DFT results

With SevenNet-l3i5+D3(BJ) (machine-learned potential), we obtain for Na3As-type Li3P(11-20) surface (film thickness 6.3 Å) a surface formation energy of 1.19 J/m2.

Calculations on TiAgAl2(110) surface (space group P4/mmm, tetragonal) (film thickness 8.1 Å) with PBE (remark: doubtful: it includes the strain energy of another functional's geometry) yield a surface formation energy of 1.30 J/m2.

With SevenNet-l3i5+D3(BJ) (machine-learned potential), we obtain for ScInO3(0001) surface (space group R-3, rhombohedral) (film thickness 4.8 Å) a surface formation energy of 1.42 J/m2.

With PBEsol, we obtain for IrAl3(11-20) surface (space group P63/mmc, hexagonal) (film thickness 8.6 Å) (remark: doubtful: it includes the strain energy of another functional's geometry) a surface formation energy of 1.47 J/m2.

With r2SCAN, we obtain for InGaMgO4(11-20) surface (space group R3m, rhombohedral) (film thickness 6.7 Å) (remark: doubtful: it includes the strain energy of another functional's geometry) a surface formation energy of 1.34 J/m2.

With PET-MAD-S 1.6 (machine-learned potential), we obtain for Cd2ZnTe3(100) surface (space group I-4m2, tetragonal) (film thickness 4.6 Å) a surface formation energy of 0.25 J/m2.

With PBE, we obtain for the (110) surface of FeNi3B2 (space group Fmm2) (7.3 Å film) a surface formation energy of 2.30 J/m2.

As measured, Ni (Fm-3m) has a mean surface energy of 2.28 J/m² (crystal-vapor). Calculations on hcp Ni(0001) surface (film thickness 8.2 Å) with SevenNet-0 (machine-learned potential) yield a surface formation energy of 1.69 J/m2.

With SevenNet-l3i5 (machine-learned potential), we obtain for ordered In0.8Al0.2Sb(010) surface (space group Cm, monoclinic) (film thickness 6.9 Å) a surface formation energy of 0.33 J/m2.

Calculations on Cs2TiBrICl4(100) surface (space group I4mm, tetragonal) (film thickness 7.4 Å) with PBE (remark: doubtful: it includes the strain energy of another functional's geometry) yield a surface formation energy of 0.03 J/m2.

In the lab, Au (fcc, Fm-3m) shows a mean surface energy of 1.4 J/m² (solid surface tension). Calculations on Au(111) surface (film thickness 21.2 Å) with PBEsol yield a surface formation energy of 0.98 J/m2.

With PBE, we obtain for WMoC(010) surface (space group Pna21, orthorhombic) (film thickness 9.1 Å) a surface formation energy of 3.07 J/m2.

Calculations on the (100) surface of LiAg3Cl4 (space group C2/m) (6.4 Å film) with MS2 (remark: doubtful: it includes the strain energy of another functional's geometry) yield a surface formation energy of 0.25 J/m2.

In experiments on Co (Fm-3m), the mean surface energy is 2.282 J/m² (high temperature, near melting point). Calculations on Co(111) surface (space group Fm-3m, cubic) (film thickness 18.3 Å) with PBEsol (remark: doubtful: it includes the strain energy of another functional's geometry) yield a surface formation energy of 2.46 J/m2.

With PBEsol, we obtain for L10 NiFe(110) surface (film thickness 8.7 Å) a surface formation energy of 2.79 J/m2.

Calculations on chalcopyrite CuGaSe2(110) surface (film thickness 4.0 Å) with MS2 (remark: doubtful: it includes the strain energy of another functional's geometry) yield a surface formation energy of 0.32 J/m2.

With PET-MAD-S 1.6+D3(BJ) (machine-learned potential), we obtain for 3R-CuInO2(10-10) surface (film thickness 5.8 Å) a surface formation energy of 1.66 J/m2.

Calculations on ordered PdGe0.5Si0.5(100) surface (space group Pmn21, orthorhombic) (film thickness 5.2 Å) with MACE-MPA-0 (machine-learned potential) yield a surface formation energy of 1.14 J/m2.

With PBE, we obtain for LuF3(11-20) surface (space group P-3m1, trigonal) (film thickness 7.7 Å) a surface formation energy of 0.38 J/m2.

With PET-MAD-S 1.6 (machine-learned potential), we obtain for Na4SbVAs4(010) surface (space group I222, orthorhombic) (film thickness 10.5 Å) a surface formation energy of 0.40 J/m2.

With rev-vdW-DF2, we obtain for the (001) surface of W3Mo2 (space group C2/m) (14.9 Å film) (remark: doubtful: it includes the strain energy of another functional's geometry) a surface formation energy of 3.68 J/m2.

Calculations on Al3PAsSb(010) surface (space group Cm, monoclinic) (film thickness 8.2 Å) with LDA (remark: doubtful: it includes the strain energy of another functional's geometry) yield a surface formation energy of 0.83 J/m2.

With PBE, we obtain for ordered W0.4Mo0.6(100) surface (space group C2/m, monoclinic) (film thickness 6.4 Å) (remark: doubtful: it includes the strain energy of another functional's geometry) a surface formation energy of 3.18 J/m2.

Calculations on CuPt-ordered In0.5Al0.5P(11-20) surface (space group R3m, rhombohedral) (film thickness 6.0 Å) with AM05 (remark: doubtful: it includes the strain energy of another functional's geometry) yield a surface formation energy of 0.81 J/m2.

Calculations on TiNbO4(100) surface (space group I-4m2, tetragonal) (film thickness 3.9 Å) with PBE yield a surface formation energy of 0.49 J/m2.

Calculations on the (110) surface of Rh2CdPb3 (space group Fmm2) (10.0 Å film) with PBEsol (remark: doubtful: it includes the strain energy of another functional's geometry) yield a surface formation energy of 0.96 J/m2.

With r2SCAN, we obtain for the (100) surface of InAgTe2 (space group P-421m) (14.7 Å film) (remark: doubtful: it includes the strain energy of another functional's geometry) a surface formation energy of 0.00 J/m2.

Calculations on zinc-blende BP(110) surface (space group F-43m, cubic) (film thickness 9.6 Å) with PBE yield a surface formation energy of 1.94 J/m2.

Experimentally, Sn (I41/amd) has a mean surface energy of 0.685 J/m² (at the melting point). Calculations on the (001) surface of bct Sn (space group I4/mmm) (10.5 Å film) with PBE yield a surface formation energy of 0.40 J/m2.

Calculations on the (100) surface of RbTlO (space group P4/nmm) (12.7 Å film) with PBE (remark: doubtful: it includes the strain energy of another functional's geometry) yield a surface formation energy of 0.17 J/m2.

Calculations on Ga3AsSb2(100) surface (space group I-4m2, tetragonal) (film thickness 4.2 Å) with PBE (remark: doubtful: it includes the strain energy of another functional's geometry) yield a surface formation energy of 0.38 J/m2.

Calculations on Pt2Pd3(010) surface (space group Immm, orthorhombic) (film thickness 7.9 Å) with EAM (force field) yield a surface formation energy of 1.90 J/m2.